Within transition-state theory on ωB97M-V//r²SCAN+rVV10, the reaction N-H* + Hf(MeCp)2Me(OMe) → N-Hf(MeCp)2Me* + MeOH (Hf(MeCp)2Me(OMe) = methoxo(methyl)bis(methylcyclopentadienyl)hafnium) at a full inhibitor layer of acetic acid (bound by AcOH + NH2* → C2H3O2* + NH3; 4.3 per nm²) on amorphous Si3N4 with 4.3 NH2 and 4.3 NH per 100 Å² of surface (1.16 nm² cell, gas at 10 Pa) (remark: not checked against measurements; a spectator ligand has slipped on or left its metal; its edge-sharing tetrahedra may be unusually reactive; one patch of a glass that a learned potential made; the slab has a lower form; with estimated vibrations) is found to have a log10(r_net / s⁻¹) per site at 150 °C, competing reactions neglected of -21.6, a log10(r_net / s⁻¹) per site at 250 °C, competing reactions neglected of -18.5 and a log10(r_net / s⁻¹) per site at 350 °C, competing reactions neglected of -16.3.
Within DFT (r2SCAN), an O atom (bonded to 2 In and 1 Zn at 1.84 to 2.05 Å) in low-density a-InGaZnO4 model with ρ = 4.75 g·cm⁻³ (defect-free, quenched sample 1) (remark: such values missed their lab check; a learned potential made the glass) is found to have a ¹⁷O quadrupolar coupling constant C_Q of 4.09 MHz and an electric-field-gradient (EFG) asymmetry η of 0.45.